{"formula": "Zr₂Mo₂CrC₅", "sg": "R3m", "xc": "SevenNet-l3i5 (machine-learned potential)", "cell volume per atom [A^3/atom]": 11}